{"formula": "hexagonal Ti₃ZnN₂", "sg": "P6₃/mmc", "xc": "r²SCAN", "formation energy [eV per atom]": -1.4}
{"formula": "cubic Zn₇CuY₁₆S₃₂", "sg": "P-43m", "xc": "r2SCANh", "formation energy [eV per atom]": -1.9}